{"formula": "CrNbTa4", "sg": "P4/mmm", "xc": "r²SCAN", "dNN(Ta–Cr) [Å]": 2.72, "dNN(Ta–Nb) [Å]": 2.83}
{"formula": "Zn2CuPt", "sg": "P4/mmm", "xc": "r²SCAN", "dNN(Cu–Zn) [Å]": 2.65, "dNN(Pt–Zn) [Å]": 2.65}
{"formula": "RuHgKBr6", "sg": "P312", "xc": "r2SCAN+rVV10", "dNN(Ru–Br) [Å]": 2.51, "dNN(Hg–Br) [Å]": 2.82, "dNN(K–Br) [Å]": 3.20}
{"formula": "FrCaBr3", "sg": "Pm-3m", "xc": "r2SCAN+rVV10", "dNN(Ca–Br) [Å]": 2.84, "dNN(Fr–Br) [Å]": 4.01}
{"formula": "InPt2Sr6", "sg": "Immm", "xc": "r²SCAN", "shortest Pt–Pt bond length [Å]": 2.91, "dNN(Sr–Pt) [Å]": 3.05, "dNN(Pt–In) [Å]": 3.25, "dNN(Sr–In) [Å]": 3.47}
{"formula": "CaSiCl", "sg": "R-3m", "xc": "r2SCAN+rVV10", "shortest Si–Si bond length [Å]": 2.43, "dNN(Ca–Cl) [Å]": 2.70}
{"formula": "PaInTlBr6", "sg": "P-31c", "xc": "r2SCAN+rVV10", "dNN(Pa–Br) [Å]": 2.81, "dNN(In–Br) [Å]": 3.24, "dNN(Tl–Br) [Å]": 3.28}
{"formula": "Mg2Cu3Ga", "sg": "P63/mmc", "xc": "r²SCAN", "shortest Cu–Cu bond length [Å]": 2.45, "dNN(Cu–Ga) [Å]": 2.48, "dNN(Mg–Cu) [Å]": 2.85}